NbAu<sub>2</sub> (P6/mmm, #191), point defect Cd<sub>Nb</sub>, 1 in 9
functional: GGA-PBEsol
near-Fermi-level density of states (DOS, window half-width ≈ 0.4 eV): 0.404 states/eV per atom

Hf2Ta3Nb2C7 (R-3m), Zr substituting for Ta (site 1 of 2), 11.1% Zr
functional: GGA-PBEsol
near-Fermi-level density of states (DOS, window half-width ≈ 0.4 eV): 0.281 states/eV per atom

Rh<sub>2</sub>Co<sub>2</sub>Hg<sub>2</sub>AlGa (P-4m2, #115)
functional: SOGGA
near-Fermi-level density of states (DOS, window half-width ≈ 0.4 eV): 0.896 states/eV per atom
DOS spin polarization near E<sub>F</sub>: -19.25 %
largest local spin magnetic moment μ<sub>spin</sub>: 0.256 Bohr magnetons

Sc<sub>4</sub>PdIn<sub>3</sub> (P4/mmm, #123)
functional: r2SCAN meta-GGA
near-Fermi-level density of states (DOS, window half-width ≈ 0.4 eV): 0.700 states/eV per atom

Zn3Ga5 (R-3m)
functional: DFT-LDA
near-Fermi-level density of states (DOS, window half-width ≈ 0.4 eV): 0.376 states/eV per atom

Zr<sub>3</sub>O (R-3c, #167), point defect Sn<sub>Zr</sub>, 1 in 24
functional: HISS
near-Fermi-level density of states (DOS, window half-width ≈ 0.4 eV): 0.356 states/eV per atom

Co<sub>2</sub>NiCu<sub>3</sub> (P3m1, #156)
functional: GGA-PBEsol
near-Fermi-level density of states (DOS, window half-width ≈ 0.4 eV): 0.904 states/eV per atom
largest local spin magnetic moment μ<sub>spin</sub>: 1.645 Bohr magnetons

Mg<sub>6</sub>CuGaO<sub>8</sub> (P4/mmm, #123), neutral point defect V<sub>Mg</sub> (site 1 of 3), 32-atom cell
functional: r2SCAN meta-GGA
near-Fermi-level density of states (DOS, window half-width ≈ 0.4 eV): 0.102 states/eV per atom

HfZr<sub>7</sub>N<sub>8</sub> (C2/m, #12), point defect Se<sub>N</sub> (site 4 of 4), 1 in 24
functional: HSE06 hybrid DFT
near-Fermi-level density of states (DOS, window half-width ≈ 0.4 eV): 0.288 states/eV per atom

Y<sub>8</sub>GeAs<sub>4</sub>S<sub>3</sub> (R-3m, #166), neutral point defect B<sub>i</sub>, 32-atom cell
functional: DFT-LDA
near-Fermi-level density of states (DOS, window half-width ≈ 0.4 eV): 0.256 states/eV per atom

TiW<sub>2</sub>Mo<sub>4</sub>Al (R-3m, #166), point defect Fe<sub>Mo</sub> (next to 1 Al, 3 Ti and 4 W), 1 in 16
functional: r2SCAN meta-GGA
near-Fermi-level density of states (DOS, window half-width ≈ 0.4 eV): 0.763 states/eV per atom

MgYAgCu (F-43m, #216), neutral point defect V<sub>Mg</sub>, 32-atom cell
functional: HSE03
near-Fermi-level density of states (DOS, window half-width ≈ 0.4 eV): 0.603 states/eV per atom

Zr5CdPb3 (P63/mcm)
functional: r2SCAN meta-GGA
near-Fermi-level density of states (DOS, window half-width ≈ 0.4 eV): 0.726 states/eV per atom

Hf<sub>3</sub>Zr<sub>7</sub>Ga<sub>3</sub>Sb<sub>3</sub> (P-62m, #189)
functional: r2SCAN meta-GGA
near-Fermi-level density of states (DOS, window half-width ≈ 0.4 eV): 0.550 states/eV per atom

Pd<sub>2</sub>Ge (P31m, #157), point defect Ni<sub>Ge</sub> (site 1 of 2), 1 in 9
functional: HISS
near-Fermi-level density of states (DOS, window half-width ≈ 0.4 eV): 0.215 states/eV per atom
DOS spin polarization near E<sub>F</sub>: -0.06 %
cell spin magnetic moment: 2.001 Bohr magnetons
largest local spin magnetic moment μ<sub>spin</sub>: 1.708 Bohr magnetons

Ca<sub>2</sub>Ni<sub>4</sub>ZnP<sub>3</sub> (C222, #21), point defect Se<sub>P</sub> (5-fold site), 1 in 9
functional: GGA-PBEsol
near-Fermi-level density of states (DOS, window half-width ≈ 0.4 eV): 0.523 states/eV per atom

Hf<sub>3</sub>Zr<sub>3</sub>C<sub>4</sub>N<sub>2</sub> (P-3m1, #164), point defect S<sub>N</sub>, 1 in 6
functional: GGA-PBEsol
near-Fermi-level density of states (DOS, window half-width ≈ 0.4 eV): 0.198 states/eV per atom

ZrCoZn (P31m, #157)
functional: HSE06 hybrid DFT
near-Fermi-level density of states (DOS, window half-width ≈ 0.4 eV): 0.550 states/eV per atom

Pt<sub>6</sub>PdSn (P4/mmm, #123)
functional: DFT-LDA
near-Fermi-level density of states (DOS, window half-width ≈ 0.4 eV): 1.017 states/eV per atom

MgAu<sub>5</sub>Al (P4/mmm, #123), neutral point defect Au<sub>Mg</sub>, 28-atom cell
functional: HSE06 hybrid DFT
near-Fermi-level density of states (DOS, window half-width ≈ 0.4 eV): 0.269 states/eV per atom

MgIrLi2 (Fmmm)
functional: GGA-PBEsol
near-Fermi-level density of states (DOS, window half-width ≈ 0.4 eV): 0.425 states/eV per atom

Au2Zn2In (I4/mmm), neutral Zn-on-In antisite, 25-atom cell
functional: r2SCAN+SOC
near-Fermi-level density of states (DOS, window half-width ≈ 0.4 eV): 0.318 states/eV per atom

Hf6InAl (P4/mmm), neutral Hf vacancy (next to 8 Hf and 4 In), 32-atom cell
functional: HSE06 hybrid DFT
near-Fermi-level density of states (DOS, window half-width ≈ 0.4 eV): 0.726 states/eV per atom

Sr3RhN3 (P63/m), neutral N vacancy, 28-atom cell
functional: r2SCAN meta-GGA
near-Fermi-level density of states (DOS, window half-width ≈ 0.4 eV): 0.572 states/eV per atom